We ran MS2 on Li₃YP₂ in P3̄m1 and found that its formation energy is -1.12 eV/atom.
We ran HSE06+D3 on AuSbS₂ in Pm and found that its lowest zone-center optical phonon frequency (negative if imaginary) is 63.35 1/cm.